{"compound": "FeRuMg2O6", "space_group": "R3, #146", "system": "R3 configuration, 23% heteroatomic pairs", "method": "MGGAC", "remark": "doubtful", "largest spin moment on one atom [μB]": 4.203}
{"compound": "PdMgBN", "space_group": "P4/nmm, #129", "method": "PET-OMat-S (machine-learned potential)", "volume [Å³/atom]": 12.3}
{"compound": "AuMo4GeC2", "space_group": "P-6m2, #187", "system": "ε = -2.4% along [11-20], all other strain components zero", "method": "HSE06", "computed band gap [eV]": 0.00}
{"compound": "Ga2Mn2Y2B", "space_group": "C2/m, #12", "method": "PET-OMat-S (machine-learned potential)", "shear modulus (Hill average) [GPa]": 41.81, "Young's modulus (Hill average) [GPa]": 107.8, "Poisson's ratio (Hill average)": 0.290, "longitudinal speed of sound in a polycrystal [km/s]": 4.858, "transverse speed of sound in a polycrystal [km/s]": 2.643, "elastic Debye temperature [K]": 339.0}